compound & symmetry & system & functional & remark & result \\
\hline
thortveitite-type Sc$_2$Si$_2$O$_7$ & - & substitutional Pd impurity at the Sc site, 10% Pd doping & r2SCAN+rVV10 & - & net spin magnetisation per cell 1 Bohr magnetons; largest atomic spin magnetic moment 0.645 Bohr magnetons \\
Cs$_5$CuSb$_2$ & R-3m & neutral Sb-site vacancy, simulation box of 32 atoms & DFT (r2SCAN) & - & net spin magnetisation per cell 1 Bohr magnetons; largest atomic spin magnetic moment 0.064 Bohr magnetons \\
Ba$_2$F$_2$BrI & P4mm & neutral H interstitial, simulation box of 24 atoms & MS-B86bl & - & net spin magnetisation per cell 1 Bohr magnetons \\
β-Ge$_3$N$_4$ & P6$_3$/m & substitutional Mn impurity at the Ge site, 1 of 18 replaced & MS0 & - & net spin magnetisation per cell 3 Bohr magnetons; largest atomic spin magnetic moment 2.623 Bohr magnetons \\
BaOsF6 & R-3m & La substituting for Ba, 1 in 4 & DFT-PBEsol & - & net spin magnetisation per cell 7 Bohr magnetons; largest atomic spin magnetic moment 1.045 Bohr magnetons \\
NaAg$_2$BiBr$_6$ & R3 & substitutional Ca impurity at the Na site, 1 of 4 replaced & DFT (r2SCAN) & - & net spin magnetisation per cell 1 Bohr magnetons; largest atomic spin magnetic moment 0.153 Bohr magnetons \\
SrLa$_2$HfO$_6$ & R3 & neutral Sr-site vacancy, simulation box of 40 atoms & DFT (r2SCAN) & - & net spin magnetisation per cell 2 Bohr magnetons; largest atomic spin magnetic moment 0.294 Bohr magnetons \\
Sr$_4$HgPb$_2$ & R-3m & substitutional In impurity at the Pb site, 1 of 8 replaced & r2SCAN+rVV10 & doubtful & net spin magnetisation per cell 0.376 Bohr magnetons; largest atomic spin magnetic moment 0.101 Bohr magnetons \\
LaBiAl$_2$O$_6$ & R3 & substitutional Sn impurity at the Bi site, 1 of 4 replaced & DFT-PBEsol & - & net spin magnetisation per cell 1 Bohr magnetons; largest atomic spin magnetic moment 0.225 Bohr magnetons \\
RbAlS$_2$ & C2 & substitutional Zn impurity at the Al site (site 1 of 2), 25% Zn doping & WC & - & net spin magnetisation per cell 1 Bohr magnetons; largest atomic spin magnetic moment 0.176 Bohr magnetons \\
Cs$_3$H$_2$F & I4/mmm & substitutional S impurity at the F site, 1 of 5 replaced & DFT (r2SCAN) & - & net spin magnetisation per cell 0.999 Bohr magnetons; largest atomic spin magnetic moment 0.334 Bohr magnetons \\
GaAlS$_3$ & Cmc2$_1$ & neutral Al-site vacancy, simulation box of 30 atoms & DFT (LDA) & doubtful: the moment doesn't fit the electron count, so bands are partly filled on this k-mesh & net spin magnetisation per cell 1.682 Bohr magnetons; largest atomic spin magnetic moment 0.239 Bohr magnetons \\
stannite Cu$_2$HgSnSe$_4$ & I-42m & substitutional vanadium impurity at the Sn site, 1 of 5 replaced & r2SCAN+rVV10 & - & net spin magnetisation per cell 1.043 Bohr magnetons; largest atomic spin magnetic moment 1.519 Bohr magnetons \\
Cd$_2$Zn$_3$S$_5$ & Cm & substitutional Sb impurity at the S site (next to 4 Zn), 1 of 15 replaced & HLE17 & doubtful & net spin magnetisation per cell 0.991 Bohr magnetons; largest atomic spin magnetic moment 0.288 Bohr magnetons \\
RbScS$_2$O$_8$ & P-3 & neutral H interstitial, simulation box of 36 atoms & DFT (LDA) & - & net spin magnetisation per cell 1 Bohr magnetons; largest atomic spin magnetic moment 0.766 Bohr magnetons \\
RaI$_4$ & P-1 & substitutional Te impurity at the I site (site 2 of 4), 1 of 24 replaced & DFT-PBEsol & - & net spin magnetisation per cell 1 Bohr magnetons; largest atomic spin magnetic moment 0.358 Bohr magnetons \\